DFT results

bixbyite In2O3 in Ia-3, Mo–Al defect pair (MoIn–AlIn), charge +1, spin 1, on the In site with 6 O at a mean 2.18 Å and the In site with 6 O at a mean 2.19 Å, about C1 symmetry, nucleus: In with 6 O at 2.13 to 2.28 Å, 3.31 Å from the atom with the most spin by PBEsol on HSE06 geometries (remark: not a gapped ground state in this method) -> quadrupole coupling eQVzz/h of ¹¹⁵In -123 MHz, net spin on the atom (in its Voronoi cell) 0.009 electrons